NaTl-type LiGa by r²SCAN -> real part of the relative permittivity at 633 nm 11, imaginary part of the dielectric function at 633 nm 27
Sc8Sn2Te in C2/m by r²SCAN -> maximum ρλ over the transport axes 99.4 ×10⁻¹⁶ Ω m²
CsTlNiBr6 in P312 by r2SCAN+U+rVV10 -> ab-plane effective electron mass 1.2 m₀, conduction-band effective mass along c 1.5 m₀
Rb3AsCl6 in P21/c by r2SCAN with spin–orbit coupling -> valence-band spin splitting Δv 0.00 meV, valence-band spin-splitting strength αv 0.00 eV Å, conduction band spin-splitting energy 0.00 meV, coefficient α of the linear-in-k spin splitting in the conduction band 0.00 eV Å
MnCu8 in I4/mmm by r²SCAN (remark: metallic, and in good metals electrons carry most of the heat) -> Pugh's ratio B/G 2.74, longitudinal sound velocity 5.05 km/s, shear-wave speed cs 2.50 km/s, mean acoustic wave velocity 2.81 km/s, Debye temperature 367 K, minimum lattice thermal conductivity 1.1 W/m-K
LTO La2NiO4 by r2SCAN+U -> G 70.4 GPa, modulus of elasticity 181 GPa, Poisson ratio (ν) 0.29, density ρ 6.96 g/cc, bulk modulus 139 GPa, AU 0.35; vs experiment: La2NiO4 (Fmmm): density = 7.02 g/cm³ (powder, 298 K, from literature cell parameters, X-ray density)
CrCo3 in I4/mmm by r²SCAN -> mean local plus induced spin moment per Cr atom 2.99 μB
BaPt2ZnSn in I-4m2 by r²SCAN -> Sn 5s orbital occupancy per atom 1.6, tin 5s band centre (filled states only, Fermi level at zero) -7.64 eV, Sn 5p orbital occupancy per atom 3.0, tin 5p band centre (filled states only, Fermi level at zero) -3.50 eV
Zr4ON3 in Cmmm by r²SCAN -> N_4d(EF) of Zr in states/(eV·Zr atom) 0.57, N_2p(EF) of O in states/(eV·O atom) 0.068, N_2p(EF) of N in states/(eV·N atom) 0.091
RhPd4Al5 in P4/mmm by r²SCAN -> ħω_p 6.55 eV, RMS Fermi velocity 8.32 ×10⁵ m/s, bulk resistivity × electron mean free path 10.4 ×10⁻¹⁶ Ω m², smallest principal plasma frequency 6.43 eV, largest intraband plasma frequency 6.61 eV, best-axis ρλ 10.1 ×10⁻¹⁶ Ω m²
cotunnite-type MnF2 in Pnma by r2SCAN+U -> electron effective mass along the a axis 0.47 m₀, electron effective mass along b 0.48 m₀, conduction-band effective mass along c 0.49 m₀
Cs3KCdCl6 in R-3c by r2SCAN+rVV10 -> size of the K NMR quadrupolar coupling CQ 3.14 MHz, highest ν_NQR(K) 1.57 MHz, Cd-site Vzz -0.89 ×10²¹ V/m², electric field gradient asymmetry η at the cadmium nucleus 0.00, Cl-site Vzz 6.34 ×10²¹ V/m², electric field gradient asymmetry η at the chlorine nucleus 0.07